First-principles data

PBEsol run on CaIrSn, (100) slab, roughly 11 angstroms thick, using the ordered phase's crystallographic axes, outermost calcium atoms replaced by strontium finished: workfunction = 3.06 eV
r2SCAN run on EuFe2P2 [#139], (101) face, thickness t = 7.1 Å finished: average DOS within approximately ±0.2 eV of the Fermi level = 0.663 states/eV per atom, spin polarization near the Fermi level = 35.11 %, max. atomic spin moment ms = 6.810 μ_B